Simulation summary

surface reaction HCOOH(ads) + I(ads) → HCOO(ads) + HI(ads) on Mo(321) bearing 5.4 preadsorbed I per nm², 1.11 nm² of surface per periodic cell
functional: optB88-vdW//rev-vdW-DF2
remark: the same calculation in rev-vdW-DF2 missed its lab check on clean surfaces' barriers; the layer rearranges into a higher form than its reference, and a lower one may exist; the path's real top is probably higher; only an estimate, as no saddle converged
E_a relative to separately adsorbed reactants: 0.61 eV
reverse activation barrier from the separately adsorbed products: 0.32 eV

step MoBr4* + Si* → MoBr3* + SiBr* on Mo5Si3(110) with Si termination
functional: rev-vdW-DF2
remark: this method missed its lab check; only an estimate, as no saddle converged; the top lies below the separated reactants or products
E_a relative to separately adsorbed reactants: -0.20 eV

reaction Rh(EtCp)(cod)* + O* → Rh(cyclo[CH2CH2CHCHCH2CHCHCH])(EtCp)* + OH* on Rh(100), cod: 1,5-cyclooctadiene
functional: RPBE//rev-vdW-DF2
remark: an adsorbed state has a lower form, perhaps behind a barrier; a lower path, on which other bonds change too, may exist
E_a relative to separately adsorbed reactants: 1.69 eV

surface reaction N2H4(ads) + F(ads) → NH2NH(ads) + HF(ads) on Ir(111) bearing 7.8 preadsorbed F per nm², 1.03 nm² of surface per periodic cell
functional: r2SCAN+rVV10//rev-vdW-DF2
remark: the same calculation in rev-vdW-DF2 missed its lab check on clean surfaces' barriers; a lower minimum lies just before the saddle
E_a relative to separately adsorbed reactants: 0.69 eV

reaction ZrCp2Cl* + AlH3Cl* → ZrHCp2Cl* + AlH2Cl* on Al-terminated D023-ZrAl3(110)
functional: optB88-vdW//rev-vdW-DF2
remark: the same calculation in rev-vdW-DF2 missed its lab check; the path may rise further; the barrier may be far too high, as the path may not begin at the reactant's lowest pose; only an estimate, as no saddle converged; further bonds break past the saddle
E_a relative to separately adsorbed reactants: 0.72 eV

reaction Co(EtCp)2* + H* → Co(EtCp)* + EtCpH* on Co(0001), EtCpH: 1-ethylcyclopentadiene
functional: rev-vdW-DF2
remark: this method missed its lab check; the path may rise further; an H atom lies under the surface at this top, so a lower path may exist; only an estimate, as no saddle converged
E_a relative to separately adsorbed reactants: 1.24 eV

reaction Ni(iPr-amd)2* + H* → Ni(iPr-amd)* + HiPr-amd* on Ni/Si-terminated NiSi(111), HiPr-amd: N,N'-diisopropylacetamidine, iPr-amd: N,N'-diisopropylacetamidinate
functional: rev-vdW-DF2
remark: this method missed its lab check; the surface itself rearranges
E_a relative to separately adsorbed reactants: 1.08 eV

surface step MoF5* + Si* → MoF4* + SiF* on the Mo/Si-terminated (110) surface of tetragonal MoSi2
functional: rev-vdW-DF2
remark: this method missed its lab check; a much lower path may exist
E_a relative to separately adsorbed reactants: 1.15 eV